La₃BiO₇ (Cmcm, orthorhombic); r2SCAN+SOC; SOC-induced valence-band spin splitting 0.00 meV; valence-band spin-splitting strength α_v 0.00 eV Å; energy separation of the spin-split conduction bands 0.00 meV; conduction band spin splitting parameter α_c 0.00 eV Å
NaAlSi3O8 (Pc); r2SCAN+SOC; SOC-induced valence-band spin splitting 0.00 meV; energy separation of the spin-split conduction bands 0.00 meV